Calculated properties

| formula | space group | system | theory | remark | result |
|---|---|---|---|---|---|
| Lu₂Si₂O₇ | C2/m | (110) facet, 5.3 Å thin film | HSE06@PBE | - | EA 2.45 eV |
| ilmenite-type MgSnO₃ | - | (0001) facet, 18.8 Å thin film | revPBE+D3(BJ) | - | EA 3.34 eV |
| TaNb3PN3 | Pm | - | WC | doubtful: the average over energy may be far from the value at the Fermi level itself, and can even change the other way | density of states within about 0.4 eV of the Fermi energy 0.161 states/eV per atom |
| ZnTe | F-43m | point defect Sb_Te, 1 in every 16 substituted | DFT (PBEsol) | - | length of lattice vector a 6.064 Å; ⟨dNN⟩ (dopant site, 4-fold coordination) 2.564 Å; ΔV/V (per-atom volumes) -0.291 % |
| In₂SeS | P3m1 | free-standing 2D crystal, 3-layer stack | r²SCAN+D3(BJ) | doubtful | ionisation energy 6.07 eV |
| Ge₂SiH | - | free-standing 2D crystal, outermost H replaced by Br | r2SCAN meta-GGA | - | ionisation energy 5.62 eV |
| orthorhombic NiSi | Pnma | (001) facet, 11.2 Å thin film | DFT (PBE) | - | specific surface energy 1.86 J m⁻² |
| K₂TaNbO₆ | Pm | neutral point defect V_O (site 5 of 5), 30-atom simulation cell, with respect to the elemental phases | r2SCAN meta-GGA | doubtful: it includes the strain energy of another functional's geometry | defect formation energy 5.88 eV |